DFT results

| Crystal | Symmetry | Method | Result |
|---|---|---|---|
| orthorhombic Sr$_{2}$CuZnGa$_{2}$ | Ibam, no. 72 | r²SCAN | Sr 4d projected DOS at the Fermi level (states/eV per Sr atom) 0.55; Cu 3d projected DOS at the Fermi level (states/eV per Cu atom) 0.15; Zn 3d projected DOS at the Fermi level (states/eV per Zn atom) 0.017; Ga 4s projected DOS at the Fermi level (states/eV per Ga atom) 0.031; Ga 4p projected DOS at the Fermi level (states/eV per Ga atom) 0.76 |
| trigonal Nd$_{2}$O$_{2}$(CN$_{2}$) | P-3m1, no. 164 | r²SCAN | mean atoms-in-molecules (AIM) basin volume for Nd 17.3 Å3; mean atoms-in-molecules (AIM) basin volume for C 8.2 Å3; mean atoms-in-molecules (AIM) basin volume for O 14.6 Å3; mean atoms-in-molecules (AIM) basin volume for N 19.0 Å3 |
| monoclinic Ba$_{3}$PuO$_{6}$ | P2$_{1}$/c, no. 14 | r2SCAN+U | shortest Pu–O distance 2.05 Å; shortest Ba–O distance 2.61 Å |
| tetragonal La$_{2}$BiSbTe$_{2}$ | P-4m2, no. 115 | r2SCAN+rVV10 | cell volume per atom 31.9 A^3/atom |
| monoclinic Cu$_{2}$HfTe$_{2}$Se | C2/m, no. 12 | HSE06 | calculated E$_{g}$ 0.89 eV |
| monoclinic Ba$_{2}$Mg$_{3}$In$_{2}$ | C2/m, no. 12 | r²SCAN | 46 component of the elastic stiffness tensor in Voigt notation -1.5 GPa |
| tetragonal NbIr | P4/mmm, no. 123 | r²SCAN | 11 component of the elastic stiffness tensor in Voigt notation 452 GPa; 12 component of the elastic stiffness tensor in Voigt notation 153 GPa; 13 component of the elastic stiffness tensor in Voigt notation 202 GPa; 33 component of the elastic stiffness tensor in Voigt notation 472 GPa; 44 component of the elastic stiffness tensor in Voigt notation 135 GPa; 66 component of the elastic stiffness tensor in Voigt notation 49.2 GPa |
| monoclinic Hf$_{2}$NiGa$_{3}$ | Cm, no. 8 | r²SCAN | plasma frequency 3.50 eV; rms electron group velocity at E$_{F}$ 4.38 ×10⁵ m/s; product of resistivity and mean free path 18.1 ×10⁻¹⁶ Ω m²; ħω_p,min 3.05 eV; max. plasma freq. 4.14 eV; resistivity × MFP along the best axis 13.4 ×10⁻¹⁶ Ω m² |
| MnZr2S4 | Cm | r²SCAN | magnetization M 0.44 μ_B/atom |
| C16H16FNO3 | P21 | r2SCAN+rVV10 | energy spacing of the two uppermost valence bands 0.00 eV |
| orthorhombic YSc$_{2}$Ni$_{4}$Ge$_{4}$ | Immm, no. 71 | r²SCAN | reflectivity (450 nm) 49 %; reflectivity (550 nm) 48 %; reflectivity (633 nm) 50 %; reflectivity (650 nm) 50 % |
| CaBe2Ge2-type PrNi$_{2}$As$_{2}$ | - | r²SCAN | formation energy per atom -0.88 eV/atom |
| Sc2Co3Ru | P63/mmc | r²SCAN | plasma frequency 3.21 eV; rms electron group velocity at E$_{F}$ 2.64 ×10⁵ m/s; product of resistivity and mean free path 14.1 ×10⁻¹⁶ Ω m²; ħω_p,min 2.95 eV; max. plasma freq. 3.68 eV; resistivity × MFP along the best axis 11.4 ×10⁻¹⁶ Ω m² |
| tetragonal ThCo$_{2}$Ge$_{2}$ | I4/mmm, no. 139 | r²SCAN | rigidity modulus 75.1 GPa; Young's modulus 192 GPa; Poisson's ratio ν 0.28; density ρ 9.86 g/cm3; bulk modulus 143 GPa; universal anisotropy index A^U 0.02 |
| Ag5I4Cl | R3m | r2SCAN+rVV10 | effective mass of holes in the a–b plane 0.80 m₀ |
| tetragonal UNpIr$_{6}$ | P4/mmm, no. 123 | r²SCAN | plasma frequency 4.34 eV; rms electron group velocity at E$_{F}$ 4.67 ×10⁵ m/s; product of resistivity and mean free path 13.1 ×10⁻¹⁶ Ω m²; ħω_p,min 4.05 eV; max. plasma freq. 4.48 eV; resistivity × MFP along the best axis 12.1 ×10⁻¹⁶ Ω m² |
| orthorhombic CuAg$_{14}$Zn | Amm2, no. 38 | r²SCAN | product of resistivity and electron mean free path along the least favourable axis 13.3 ×10⁻¹⁶ Ω m² |
| UCe2Li3Se6 | C2/m | r²SCAN | μ$_{0M}$ 0.19 T |
| orthorhombic ZrZn$_{2}$Ga$_{3}$ | Cmmm, no. 65 | r²SCAN | optical dielectric constant (real part, 633 nm) 8.3; optical dielectric constant (imaginary part, 633 nm) 37 |
| tetragonal ScNi$_{2}$Ga$_{2}$ | I4/mmm, no. 139 | r²SCAN | color coordinate L* 74; a* (CIELAB colour) 7; b* (CIELAB color) 4; colour coordinate C* (CIELAB) 8 |
| tetragonal SrPd$_{3}$Si | P4/nmm, no. 129 | r²SCAN | average Sr Bader charge 1.42 e; average Pd Bader charge -0.64 e; average Si Bader charge 0.52 e |
| orthorhombic YSnGe | Cmcm, no. 63 | r²SCAN | Y 4d projected DOS at the Fermi level (states/eV per Y atom) 0.51; Sn 5s projected DOS at the Fermi level (states/eV per Sn atom) 0.035; Sn 5p projected DOS at the Fermi level (states/eV per Sn atom) 0.39; Ge 4s projected DOS at the Fermi level (states/eV per Ge atom) 0.020; Ge 4p projected DOS at the Fermi level (states/eV per Ge atom) 0.21 |
| rhombohedral Ag$_{2}$CuBrCl$_{3}$ | R-3m, no. 166 | r2SCAN+U | formation energy per atom -0.58 eV/atom |
| orthorhombic CaZnOSe | Cmc2$_{1}$, no. 36 | HSE06 | calculated minimum direct band gap 3.21 eV; calculated band gap with SOC 3.18 eV |